DFT results

Compound, Symmetry, Method, Remark, Formation energy [eV/atom]
AgCuHgGeSe4, No. 40, DFT-LDA, doubtful: it includes the strain energy of another functional's geometry, -0.05
RuCu3Al4, P4/mmm, optB88-vdW, doubtful: it includes the strain energy of another functional's geometry, -0.32
Hf2TaS5Te, No. 156, HSE06+D3(BJ), doubtful: it includes the strain energy of another functional's geometry, -1.45
HfRhGa, No. 189, optB88-vdW, -, -0.82
CBr2Te4, No. 33, PET-OMAD-S (machine-learned potential), doubtful: it includes the strain energy of another functional's geometry, 0.23
BaSrCaFeSe6, No. 131, SOGGA, doubtful: it includes the strain energy of another functional's geometry, -1.00
Pt12In2AlGa, No. 139, SevenNet-l3i5 (machine-learned potential), -, -0.49
Sr3Ga2O6, No. 139, DFT (PBEsol), -, -2.51
Ga4AsBi3, No. 160, HSE06 hybrid DFT, doubtful: it includes the strain energy of another functional's geometry, -0.10
PbHgS2, No. 156, r2SCAN meta-GGA, -, -0.30
MoRh4Cu, No. 97, HSE06 hybrid DFT, doubtful: it includes the strain energy of another functional's geometry, 0.16
Mg3Y3RhCuZn, P-62c, DFT (PBEsol), -, -0.36